Computed values

Q: What does r2SCAN+rVV10 give for HfBaS3 [#62]?
A: The density ρ is 5.62 g/cm3, the formation energy ΔEcp relative to the most competing phases is -28 meV/atom and the cohesion energy is 5.79 eV atom⁻¹.

Task: estimate the r²SCAN result for a (321)-oriented surface of PdRuNb6 [#200].
Answer: E_surf 2.64 J/m2

Q: What does r²SCAN give for PuNi3-type Ni3Pr (remark: 4f moments left out; the magnetic order is undecided)?
A: The largest local moment is 0.36 Bohr magnetons, the saturation magnetic polarisation Js is 0.10 T, the magnitude of the spin polarization at the Fermi level is 38 % and the energy of the lowest non-ferromagnetic order relative to the ferromagnetic state is 1 meV per magnetic atom.
Experimentally, it has a saturation moment per atom of 0.393 μB (probably not fully saturated).

Q: What does r²SCAN give for the (11-1) surface of Ti8GeSi7 [P-1]?
A: The E_vac − EF is 3.95 eV.

Task: estimate the r²SCAN result for a (113)-oriented surface of AlPd6Nb [#123].
Answer: E_surf 1.62 J/m2

Q: What does r2SCAN+rVV10 give for Cd2HgTe2Se [#119]?
A: The formation energy is -0.45 eV atom⁻¹.

Q: What does r²SCAN give for the (210) surface of Mg2Si2As3P [C2]?
A: The E_surf is 0.79 J/m2.

Q: What does r2SCAN, against HSE06's band edges give for a N_{i} center in BiYO3 [#161]?
A: The donor level below the CBM is 2.57 eV, the acceptor ionization energy ΔEA from the valence band edge is 1.81 eV and the distance of the deepest charge transition level from the closer band edge is 1.84 eV.

Q: What does HSE give for Nb4Ta4Ag7RbO24 [#107]?
A: The cell volume per atom is 12.6 Å³ per atom.

Task: estimate the r²SCAN result for a (20-21)-oriented surface of Ni3Nb2Si [#194].
Answer: E_surf 2.57 J/m2

Task: estimate the r2SCAN+U ΔSCF, scaled to measurement result for Ba2La3Si3O12F [P63/m].
Answer: estimated E_abs (Ce³⁺, lowest 4f→5d) 3.87 eV

Task: estimate the r²SCAN result for MgNbN2 [I41/amd].
Answer: formation energy -1.25 eV atom⁻¹